- substitutional H at the O site in an amorphous SiO2 stack between Mo(110) electrodes with 1.8 extra O/nm², distance to the outermost electrode plane 1.1 Å, interface 1, neighbours: 2 Mo, 1 Si, sheet density 8.9×10¹³ cm⁻²: DFT (PBEsol) (remark: one site in one model; the defect moves or rebonds away from this site; includes a wider rearrangement of the stack; only its sign was checked against measurements) shift of the metal/oxide barrier for electrons (positive toward higher effective work function) 0.15 eV
- interstitial O in a stack of amorphous Al2O3 between TiN(001) electrodes with 5.2 more O per nm², 3.2 Å inside the electrode from interface 1, 8.6×10¹³ per cm²: DFT (r2SCAN) (remark: one site in one model; only its sign was checked against measurements) shift of the metal/oxide barrier for electrons (positive toward higher effective work function) -0.06 eV
- Y_Hf in the Ti3AlC(001)/m-HfO2(001)/Ti3AlC(001) stack, z = 2.9 Å from the electrode's outer plane, interface 1, 6 O coordination, 7.5×10¹³ cm⁻²: DFT (r2SCAN) (remark: one site in one model; only its sign was checked against measurements) shift of the metal/oxide barrier for electrons (positive toward higher effective work function) 0.15 eV
- V_N in an amorphous-ZrO2 stack between TiN(001) electrodes, outermost electrode layer at interface 1, site coordinated by 5 Ti, 8.6×10¹³ cm⁻²: DFT (PBEsol) (remark: one site in one model; the oxide holds a little charge at the Fermi level; only its sign was checked against measurements) shift of the metal/oxide barrier for electrons (positive toward higher effective work function) -0.02 eV